Simulation summary

According to OFR2, a (100) slab of STO (SrTiO3) (#11) (21.5 Å film) has an electron affinity of 1.8 eV. Measurements on SrTiO3 (Pm-3m) find an electron affinity of 3.9 eV.